{"formula": "hafnium monosulfide", "sg": "P6₃/mmc, #194", "case": "in the TiS lattice", "xc": "DFT-r2SCAN", "mean nearest-neighbour distance [Å]": 2.476, "average of the 6 shortest interatomic distances from the Hf site [Å]": 2.476}
{"formula": "MgCdVO4", "sg": "Cm", "xc": "DFT-HSE06", "mean interatomic distance between magnesium and its 5 nearest neighbouring atoms [Å]": 2.040, "mean interatomic distance between cadmium and its 5 nearest neighbouring atoms [Å]": 2.270}
{"formula": "WNi₃", "sg": "P6₃/mmc, #194", "xc": "r2SCAN+rVV10", "mean density of states in a window of roughly ±0.2 eV centred on E_F [states/eV per atom]": 0.892}
{"formula": "Pt₇Al", "sg": "Fm3̄m, #225", "xc": "PET-MAD-S 1.6 (machine-learned potential)", "longitudinal sound speed in the polycrystalline material [km s⁻¹]": 4.036, "polycrystalline transverse sound velocity [km s⁻¹]": 1.848, "θ_D from the mean sound velocity [K]": 250.9}
{"formula": "Bi₂Pt", "sg": "Fm3̄m, #225", "xc": "DFT-r2SCAN", "mean density of states in a window of roughly ±0.2 eV centred on E_F [states/eV per atom]": 0.342, "G_Hill [GPa]": 24.83, "VRH-averaged elastic modulus E [GPa]": 68.47, "single-crystal elastic constant C11 [GPa]": 151.8, "single-crystal elastic constant C12 [GPa]": 65.24, "single-crystal elastic constant C44 [GPa]": 16.81}
{"formula": "WTaMo₄", "sg": "Cmmm, #65", "xc": "DFT-PBEsol", "mean density of states in a window of roughly ±0.2 eV centred on E_F [states/eV per atom]": 0.481, "G_Hill [GPa]": 125.3, "VRH-averaged elastic modulus E [GPa]": 326.8, "Drude plasma energy ħω_p averaged over directions [eV]": 7.085, "bulk resistivity × MFP, directional mean [10⁻¹⁶ Ω m²]": 8.259, "Poisson's ratio (Voigt–Reuss–Hill average)": 0.304}
{"formula": "K₂H₂IBr₃", "sg": "P3m1, #156", "xc": "DFT-r2SCAN", "E_form [eV/atom]": -1.13}
{"formula": "MgZn₄S₃Te₂", "sg": "I4̄m2, #119", "xc": "DFT-PBEsol", "theoretical minimum vertical band gap [eV]": 1.299}